Computed values

formula & symmetry & case & theory & result & lab value \\
\hline
HfZrSbAs & P3m1 & - & HSE06 & calculated band-gap energy 0.00 eV & - \\
GeSeO & P31 & - & PET-MAD-S 1.6 (machine-learned potential) & V/N 21.1 A^3/atom & - \\
CdFeC2O6 & R-3 & spins alternating (10-11) planes & r²SCAN & V/N 10.5 A^3/atom & - \\
silicon dioxide & P21 & strained +4.5% in shear between [100] and [010] & MS0 & conduction-band effective mass 0.56 mₑ & SiO2 (amorphous): electron mass = 0.5 m_e (film, tunnelling effective mass, thermally grown thin oxide, Fowler-Nordheim tunnelling) \\